DFT results

RbZn2(HPO4)(PO4) [P-1], V on Zn's site, site 2i at 0.31 0.39 0.89 / r2SCAN with HSE06 band edges / (3+/2+) level relative to the valence band maximum: 0.13 eV
tetragonal RhIrGaAl [P4mm] / r2SCAN / zz component of the Rh electric-field-gradient tensor in its principal axis system: 0.47 ×10²¹ V/m² / zz component of the Ir electric-field-gradient tensor in its principal axis system: -2.65 ×10²¹ V/m² / iridium electric field gradient (EFG) asymmetry parameter: 0.00 / magnitude of C_Q(Ir): 52.3 MHz / maximum iridium nuclear quadrupole resonance (NQR) frequency: 26.2 MHz
monoclinic C14H14N6O [Cc] / r2SCAN+rVV10 / ⟨q_Bader⟩(H): 0.09 e
rhombohedral Ba3Sc4O9 [R-3m], point defect K_Ba, 6c site at fractional coordinates (0, 0, 0.42), growth optimized for forming this defect / r2SCAN with HSE06 band edges / formation energy with the Fermi level at midgap: -0.60 eV